Calculated properties

[PBEsol] WMo₃Si₈ (space group #12), +1.6% (001) biaxial strain: volume = 13.6 Å³ per atom
[PET-OMAD-S (machine-learned potential)] BiSb (space group #216): volume = 43.2 Å³ per atom
[PET-OMat-S (machine-learned potential)] BaAl2PbO6 (space group P4/mmm), at 1.5 GPa: volume = 11.6 Å³ per atom
[PBE] Zr₃VTi₄Si₈ (space group #25): volume = 16.0 Å³ per atom
[GFN1-xTB (tight binding)] Ga₃AlN₄ (space group #215): volume = 12.8 Å³ per atom
[PET-OMat-S (machine-learned potential)] Fe₃Co₂ (space group #12): volume = 11.5 Å³ per atom
[PBE] Sc4InB2N7 (space group Cm): volume = 11.8 Å³ per atom
[PET-OMat-S (machine-learned potential)] Ba2TiSnO6 (space group P4/mmm), +0.75% biaxial strain in the (001) plane: volume = 14.0 Å³ per atom
[PBEsol] MgSbBiS (space group #129), P = 3 GPa: volume = 23.2 Å³ per atom
[PET-OMAD-S (machine-learned potential)] Ge₃Si₂ (space group #160): volume = 21.5 Å³ per atom
[PBEsol] HfZr₄O₁₀ (space group #166), P = 15 GPa: volume = 10.2 Å³ per atom
[rVV10] PbSnCTe (space group R3m): volume = 30.8 Å³ per atom